{"formula": "free pair of neutral helium and bismuth atoms", "case": "lowest electronic state found", "xc": "scalar-relativistic r2SCAN", "highest occupied orbital energy (0.8 Å apart) [eV]": -5.26, "highest occupied orbital energy (0.9 Å apart) [eV]": -5.00, "highest occupied orbital energy (1 Å apart) [eV]": -4.81, "highest occupied orbital energy (1.1 Å apart) [eV]": -4.67, "highest occupied orbital energy (1.2 Å apart) [eV]": -4.55, "highest occupied orbital energy (1.3 Å apart) [eV]": -4.46}
{"formula": "an isolated pair of neutral F and Ta atoms", "case": "lowest electronic state found", "xc": "scalar-relativistic r2SCAN", "highest occupied orbital energy (0.2 Å apart) [eV]": -3.82, "highest occupied orbital energy (0.25 Å apart) [eV]": -3.75, "highest occupied orbital energy (0.3 Å apart) [eV]": -4.02, "highest occupied orbital energy (0.35 Å apart) [eV]": -4.95, "highest occupied orbital energy (0.4 Å apart) [eV]": -5.40, "highest occupied orbital energy (0.45 Å apart) [eV]": -5.50}